Computed values

With DFT-r2SCAN, we obtain for Zr migration by the vacancy mechanism in rock-salt TaC [Fm-3m] (path: the lowest for long-range travel, on Ta's site, paired with a vacancy of Ta) (remark: not checked against measurements) a migration energy barrier of 5.37 eV.
Calculations on V_Sc-mediated Mg_Sc diffusion in cubic O3Sc2 (path: the lowest for long-range travel, charge -4) with DFT-PBEsol (remark: the pair may not be bound; not checked against measurements) yield a migration energy barrier of 2.30 eV.
With RPBE on r2SCAN geometries, we obtain for Cd diffusion via vacancies in RuSi [Pm-3m, cubic] (occupying the Si lattice site, associated with a missing Si atom) (remark: not checked against measurements; activation energies built on it missed their lab check) a migration barrier in all three dimensions of 1.94 eV and a highest saddle-point energy for solute jumps, relative to the most stable solute–vacancy pair of 1.94 eV.
With optB86b-vdW on r2SCAN geometries, we obtain for V migration by the vacancy mechanism in TaN [P-62m] (on Ta's site, paired with a vacancy of Ta) (remark: not checked against measurements; activation energies built on it missed their lab check) an in-plane migration barrier, (001) plane of 3.88 eV, an upper bound on the barrier to 3D long-range migration, E_m of 4.58 eV and a highest saddle-point energy for solute jumps, relative to the most stable solute–vacancy pair of 2.79 eV.
Calculations on Mo_i diffusion in NV2 [P-31m, trigonal] with HSE06 on r2SCAN geometries (remark: not checked against measurements; a hybrid on so coarse a k-mesh is unreliable in a metal) yield an in-plane migration barrier, (001) plane of 1.33 eV.
With RPBE on r2SCAN geometries, we obtain for Nb diffusion via vacancies in Al3Ti [I4/mmm, tetragonal] (starting from Nb_Al + V_Al, lowest-energy pair with Nb moved to the Ti site) (remark: not checked against measurements; activation energies built on it missed their lab check) an in-plane migration barrier, (001) plane of 1.44 eV, an upper bound on the barrier to 3D long-range migration, E_m of 1.93 eV and a highest saddle-point energy for solute jumps, relative to the most stable solute–vacancy pair of 1.44 eV.
Calculations on Pt migration by the interstitial mechanism in W2C [P-31m] with optB86b-vdW on r2SCAN geometries (remark: not checked against measurements) yield an in-plane migration barrier, (001) plane of 1.59 eV, a migration barrier in all three dimensions of 2.69 eV and a formation energy of the highest transition state for Pt migration, referenced to bulk Pt of 5.92 eV.
Calculations on diffusion of the pair of substitutional Sn and a vacancy on Ni sites along the Σ3 (111)[1-10] symmetric tilt grain boundary in CsCl-type NiAl with RPBE (remark: not checked against measurements; a path might leave an antisite behind; a lower path may exist) yield a [1-10] migration barrier of 2.53 eV and a [11-2] migration barrier of 2.53 eV.
With RPBE, we obtain for diffusion of the pair of substitutional Cu and a vacancy on Si sites along the (211) twin boundary in C11b WSi2 (remark: not checked against measurements) a [1-20] migration barrier of 1.49 eV and a [21-5] migration barrier of 1.56 eV.
Calculations on Sn_i diffusion in CNTi2 [I41/amd, tetragonal] (alloy with ordered site occupancies) with optB86b-vdW on r2SCAN geometries (remark: not checked against measurements) yield an in-plane migration barrier, (001) plane of 2.85 eV, a migration barrier in all three dimensions of 3.05 eV and a formation energy of the highest transition state for Sn migration, referenced to bulk Sn of 15.07 eV.
Calculations on Mn migration by the interstitial mechanism in ZrSiO4 [I41/amd] (path: the lowest for long-range travel along one line, charge +3) with DFT-HSE06 (remark: not checked against measurements) yield a migration energy barrier of 0.73 eV and a pressure derivative of the migration barrier, dE_m/dP of 0.9 Å^3.
With PBEsol on r2SCAN geometries, we obtain for Ni migration by the interstitial mechanism in HfB2 [P6/mmm] (remark: not checked against measurements) an in-plane migration barrier, (001) plane of 1.74 eV, a migration barrier in all three dimensions of 2.25 eV, an energy cost of the true interstitial over the most stable form, where it replaces a host atom on its site of 1.65 eV and an E_m for the direct interstitial mechanism, solute never residing on a host site of 0.09 eV.
Calculations on Zr_i diffusion in N6Ta5 [P63/mcm, hexagonal] with DFT-r2SCAN (remark: not checked against measurements; the ideal crystal is unstable in this method; a lower path may be missing; may be a little too low, as the path may rely on the cell's periodic images) yield a migration barrier E_m (∥ [001]) of 6.67 eV, an upper bound on the barrier to 3D long-range migration, E_m of 7.18 eV, a formation energy of the highest transition state for Zr migration, referenced to bulk Zr of 6.55 eV and an E_m for the direct interstitial mechanism, solute never residing on a host site of 15.23 eV.
With DFT-r2SCAN, we obtain for diffusion of the interstitial H along the Σ5 (310)[001] symmetric tilt grain boundary in L12 Al3Sc (remark: not checked against measurements) a [001] migration barrier of 0.31 eV, a [1-30] migration barrier of 0.80 eV, a lowest-direction migration energy relative to bulk of 0.16 eV and a migration barrier in the easiest direction minus the bulk's, plus the segregation energy of -0.58 eV.
With optB86b-vdW on r2SCAN geometries, we obtain for K diffusion via vacancies in Hf [P63/mmc, hexagonal] (occupying the Hf lattice site, associated with a missing Hf atom) (remark: not checked against measurements) a migration barrier in all three dimensions of 1.19 eV, a highest saddle-point energy for solute jumps, relative to the most stable solute–vacancy pair of 1.19 eV and a solute–vacancy binding energy (positive = attractive) of 0.59 eV.
Calculations on Zr diffusion via vacancies in RuTi [Pm-3m, cubic] (occupying the Ti lattice site, associated with a missing Ti atom) with RPBE on r2SCAN geometries (remark: not checked against measurements; an upper bound; activation energies built on it missed their lab check) yield a migration barrier in all three dimensions of 2.43 eV and a highest saddle-point energy for solute jumps, relative to the most stable solute–vacancy pair of 2.31 eV.
With RPBE on r2SCAN geometries, we obtain for Cu_i diffusion in N3Ta4 [I4/mmm, tetragonal] (NaCl-derived structure with ordered structural vacancies) (remark: not checked against measurements; a lower path may be missing) an in-plane migration barrier, (001) plane of 4.02 eV, an upper bound on the barrier to 3D long-range migration, E_m of 4.24 eV and a formation energy of the highest transition state for Cu migration, referenced to bulk Cu of 7.37 eV.
With optB86b-vdW on r2SCAN geometries, we obtain for Ir_i diffusion in CTi [Fm-3m, cubic] (remark: not checked against measurements) a migration barrier in all three dimensions of 1.51 eV and a formation energy of the highest transition state for Ir migration, referenced to bulk Ir of 9.25 eV.
With optB86b-vdW on r2SCAN geometries, we obtain for Pt diffusion via vacancies in AlRh [Pm-3m, cubic] (occupying the Al lattice site, associated with a missing Al atom) (remark: not checked against measurements; an upper bound; activation energies built on it missed their lab check) a migration barrier in all three dimensions of 2.35 eV and a highest saddle-point energy for solute jumps, relative to the most stable solute–vacancy pair of 1.38 eV.
With HSE06 on r2SCAN geometries, we obtain for Ni_i diffusion in B2Ta [P6/mmm, hexagonal] (remark: not checked against measurements; a lower path may be missing; a hybrid on so coarse a k-mesh is unreliable in a metal) an in-plane migration barrier, (001) plane of 3.23 eV.
With DFT-PBEsol, we obtain for V_Ni-mediated In_Ni diffusion in fcc Ni (path: the lowest for long-range travel) a migration energy barrier of 1.34 eV.
With RPBE on r2SCAN geometries, we obtain for Os diffusion via vacancies in Si2Ti [Fddd, orthorhombic] (substitutional on the Ti site, paired with V_Ti, lattice parameters a < b < c) (remark: not checked against measurements; activation energies built on it missed their lab check) a migration barrier E_m (∥ [011]) of 4.15 eV, an upper bound on the barrier to 3D long-range migration, E_m of 4.46 eV and a highest saddle-point energy for solute jumps, relative to the most stable solute–vacancy pair of 4.15 eV.
With RPBE on r2SCAN geometries, we obtain for Cr diffusion via vacancies in Si3Ti5 [P63/mcm, hexagonal] (occupying the Ti lattice site, associated with a missing Ti atom) (remark: not checked against measurements; activation energies built on it missed their lab check) a migration barrier E_m (∥ [001]) of 2.88 eV, an upper bound on the barrier to 3D long-range migration, E_m of 3.60 eV and a highest saddle-point energy for solute jumps, relative to the most stable solute–vacancy pair of 3.15 eV.
Calculations on diffusion of the O interstitial or interstitialcy along the Σ5 (210)[001] symmetric tilt grain boundary in rock-salt TiN with DFT-PBEsol (remark: not checked against measurements) yield a [001] migration barrier of 0.59 eV, a [1-20] migration barrier of 2.74 eV, a lowest-direction migration energy relative to bulk of -0.25 eV and a migration barrier in the easiest direction minus the bulk's, plus the segregation energy of -5.47 eV.